Simulation summary

formula & symmetry & case & functional & remark & result \\
\hline
α′-Ag3In & - & (111) surface, 9.8 Å film & PBE+D3(BJ) & - & density of electronic states g(E) within roughly 0.2 eV on either side of the Fermi level 0.419 states/eV per atom \\
In3GaN4 & Cm & (010) surface, 3.5 Å film & PBE & - & calculated lowest direct bandgap 1.385 eV \\
Hf4CP4 & I4/mmm, #139 & (100) surface, 9.1 Å film & PBEsol & - & surface energy σ 0.89 J m-2 \\
ordered SrZr0.5Ti0.5O3 & I4/m, #87 & - & PBE & doubtful: it includes the strain energy of another functional's geometry & formation enthalpy -3.20 eV/atom \\
NaCdP & P6_3mc, #186 & indium substitutional on cadmium, 1 in 8 & PBEsol & - & energy of substitution 0.33 eV \\
Sb3GaSe4Te2 & - & chlorine substitutional on selenium (site 1 of 4) in a sheet, 1 in 8 & PBE & - & mean dopant–nearest-neighbour distance 2.277 Å \\
TaCu & R-3m & (11-20) surface, 9.8 Å film & WC & - & work function Φ 3.49 eV \\
zinc germanium dinitride & R3m, #160 & - & PBE & - & B0 145 GPa \\
HfSiC2 & P3m1, #156 & (11-20) surface, 6.6 Å film & PBE & - & mean nearest-neighbor separation 1.944 Å; film thickness (nucleus to nucleus) 5.415 Å; shortest interatomic distance d_min 1.798 Å \\
SnGe2Si3N8 & Pm & - & PBEsol & - & a 7.891 Å; cell length b 3.048 Å; c-axis lattice parameter 7.984 Å \\
zinc blende magnesium selenide & F-43m, #216 & - & PBE & - & ε(0) 7.3 \\
Zr4TiC5 & C2/m & neutral Zr vacancy (site 1 of 2), 30-atom cell & PBE & - & density of electronic states g(E) within roughly 0.4 eV on either side of the Fermi level 0.301 states/eV per atom \\